* hexagonal Zr₂TiAl₃ (P6₃/mmc), (10-10) slab, 4.7 Å thick layer: PET-MAD-S 1.6 (machine-learned potential) E_surf 1.73 J/m²
* triclinic Cr₂Hf₂C₃ (P-1), Mn replacing Cr, substitution level 1/10: r2SCAN D(E) averaged from about 0.4 eV below to about 0.4 eV above E_F 0.455 states/eV per atom, electron spin polarization in an energy window around E_F 15.63 %, net μ_spin per cell 7.899 Bohr magnetons, highest spin moment of any atom 1.896 Bohr magnetons
* LaRuIrB2 (I-4m2), Mn substituting for Ru, 20% Mn: r2SCAN a-axis length 3.934 Å, cell parameter along the c axis 10.14 Å, average distance from the dopant site to its 4 nearest neighbors 2.037 Å, atomic volume change ΔΩ/Ω_0 -0.774 %
* tetragonal Na₂CdSnS₄ (I-4), (100) slab, 9.7 Å thick layer: r2SCAN E_vac − E_CBM 3.43 eV
* YbAu2 (I4/mmm), (110) surface, 12.9 Å film: r2SCAN+D4 (remark: doubtful) D(E) averaged from about 0.2 eV below to about 0.2 eV above E_F 0.258 states/eV per atom
* tetragonal PtPd₈ (I4/mmm): EAM (force field) B_0 193 GPa
* B3 beryllium telluride, Ir replacing Be, substitution level 1/27: PBEsol (remark: doubtful: the moment doesn't fit the electron count, so bands are partly filled on this k-mesh) theoretical largest energy gap near the Fermi level 0.797 eV, theoretical E_LUMO − E_HOMO 0.000 eV; vs lab value: undoped BeTe (F-43m): band gap = 2.8 eV
* monoclinic Cd₅SSe₃Te (Cm), neutral S-on-Se antisite defect (site 2 of 3), pure-element reservoirs, 30-atom supercell: r2SCAN+rVV10 E_f -0.17 eV
* tetragonal FeGaAl (I4mm): r2SCAN V/N 12.5 Å³ per atom
* Sc3Au2Ga4 (C2/m), (001) surface, 14.6 Å film: PBEsol E_surf 1.20 J/m²
* beta-mercuric sulfide (F-43m), As replacing Hg, substitution level 1/27: r2SCAN a-axis length 5.940 Å, average distance from the dopant site to its 4 nearest neighbors 2.500 Å, atomic volume change ΔΩ/Ω_0 0.501 %
* Ca5Ga2Al (Fmmm): r2SCAN a-axis length 11.34 Å, b-axis length 11.34 Å, cell parameter along the c axis 14.88 Å